{"formula": "monoclinic CrWN2 (chromium tungsten nitride)", "sg": "Cm", "case": "-2.25% (001) biaxial strain, out-of-plane dimension fixed", "xc": "HSE06", "magnetic moment [μB/atom]": 0.00}
{"formula": "tetragonal Al2InVCa2S8", "sg": "P-42m", "xc": "PBEsol", "magnetic moment [μB/atom]": 0.14}
{"formula": "orthorhombic Ca2RuO4 (calcium ruthenium oxide)", "sg": "Cmce", "case": "P = 4 GPa", "xc": "PBEsol", "magnetic moment [μB/atom]": 0.15}
{"formula": "full-Heusler SnCo2Ti", "measured": "saturation moment per atom 0.482 μB (L2_1)", "xc": "LDA", "magnetic moment [μB/atom]": 0.42}
{"formula": "tetragonal GdNi2P2 (gadolinium nickel phosphide)", "sg": "I4/mmm", "case": "uniaxial strain ∥ [100]: +1.6%, transverse dimensions constant", "xc": "r2SCAN", "magnetic moment [μB/atom]": 1.39}
{"formula": "rhombohedral Hf2NbMn3 intermetallic", "sg": "R-3m", "xc": "LDA", "magnetic moment [μB/atom]": 0.35}
{"formula": "Fe3PtNi4", "sg": "Pmmm", "xc": "AM05", "magnetic moment [μB/atom]": 1.37}
{"formula": "tetragonal PuSe2 (plutonium selenide)", "sg": "P4/nmm", "xc": "optB86b-vdW", "magnetic moment [μB/atom]": 1.64}
{"formula": "CoMn2NbO6", "sg": "P1", "xc": "PBEsol", "magnetic moment [μB/atom]": 0.20}
{"formula": "monoclinic NiVO4 (nickel vanadium oxide)", "sg": "C2/m", "xc": "LDA", "magnetic moment [μB/atom]": 0.10}
{"formula": "tetragonal Mn3P (manganese phosphide)", "sg": "I-4", "case": "under uniaxial strain of +0.8% in the [001] direction", "xc": "PBEsol", "magnetic moment [μB/atom]": 0.19}
{"formula": "trigonal NaTi2Cl6 (sodium titanium chloride)", "sg": "P-31m", "xc": "r2SCAN", "magnetic moment [μB/atom]": 0.33}